crystal  symmetry  system  functional  remark  result
ScS4  P4/mcc, #124  -  OFR2  doubtful  mean density of states in a window of roughly ±0.2 eV centred on EF 0.287 states/eV per atom
L12 TiPt3  -  under uniaxial strain of -0.5% in the [001] direction  hybrid DFT (HSE06)  doubtful  mean density of states in a window of roughly ±0.2 eV centred on EF 0.216 states/eV per atom
Hf2CAs  P63/mmc  on the lattice of Hf2CSb  DFT (PBEsol)  -  mean density of states in a window of roughly ±0.2 eV centred on EF 0.525 states/eV per atom; GH 56.46 GPa; E_Hill 144.1 GPa; C11 177.0 GPa; C12 84.73 GPa; C13 74.72 GPa
LaAu4In2  I4/mmm, #139  -  DFT (PBEsol)  -  mean density of states in a window of roughly ±0.2 eV centred on EF 0.305 states/eV per atom